When As1 Si1 V6 (Pm3̄) is calculated with r²SCAN, the cell volume per atom is 12.9 Å3/atom.

When Ge2 S1 Se1 (P2₁/m) is calculated with r2SCAN+D4, the cell volume per atom is 22.6 Å3/atom.

When Cu3 O8 Ti3 (C2/m) is calculated with r2SCAN+U, the cell volume per atom is 11.1 Å3/atom.

When Au1 O3 Ta1 (P2/m) is calculated with r2SCAN+rVV10, the cell volume per atom is 14.3 Å3/atom.

We ran r²SCAN on Al3 Cu1 Ni1 (P3m1) and found that its cell volume per atom is 14.0 Å3/atom.

We ran r2SCAN+rVV10 on LiMo2O6 (R3) and found that its cell volume per atom is 11.1 Å3/atom.

When Y2AlTeSeBr3Cl2 (Pcc2) is calculated with r²SCAN, the cell volume per atom is 34.2 Å3/atom.

When Ca2 Fe1 Nb1 O6 (R3) is calculated with r2SCAN+U, the cell volume per atom is 11.9 Å3/atom.

We ran r²SCAN on Mg1 Ni3 O7 (R3̄) and found that its cell volume per atom is 10.2 Å3/atom.

We ran r²SCAN on Zr4O5F (P-42m) and found that its cell volume per atom is 11.5 Å3/atom.

We ran r²SCAN on Fe1 Mn3 Ni6 (Cm) and found that its cell volume per atom is 11.7 Å3/atom.

We ran r²SCAN on Pd3 Se2 (R32) and found that its cell volume per atom is 18.9 Å3/atom.

We ran r²SCAN on Al2 As2 Si5 (P3m1) and found that its cell volume per atom is 21.3 Å3/atom.

When Ba2 In1 Na1 Te3 (R3m) is calculated with r²SCAN, the cell volume per atom is 40.5 Å3/atom.

We ran r2SCAN+U on Ca1 K4 Na1 Ni6 O12 (P1) and found that its cell volume per atom is 14.2 Å3/atom.

We ran r2SCAN+rVV10 on Be7 Hg1 Te10 Zn2 (P4̄m2) and found that its cell volume per atom is 24.7 Å3/atom.